Crystal & Symmetry & Case & Functional & Near-Fermi-level density of states (DOS, window half-width ≈ 0.4 eV) [states/eV per atom] \\
\hline
Cu14AlSn & Amm2 & neutral Cu vacancy (site 7 of 7), 48-atom cell & r²SCAN & 0.290 \\